Simulation summary

Formula, Space group, Case, Functional, Remark, Result
TiVS2, Pmc2_1, "(0 1 0) slab, film thickness 17.4 Å", GGA-PBEsol, -, electronic DOS in a window of about ±0.2 eV centered on the Fermi energy 0.655 states/eV per atom
InI, -, sheet, vdW-DF-cx, -, EA 2.82 eV
GaAl3As2SbP, Pm, -, GGA-PBEsol, doubtful, direction-averaged optical dielectric constant 11.06; static refractive index n(0) averaged over directions 3.326
S-MgCuAl2, -, "(0 0 1) slab, film thickness 14.2 Å", DFT-LDA, -, electronic DOS in a window of about ±0.2 eV centered on the Fermi energy 0.354 states/eV per atom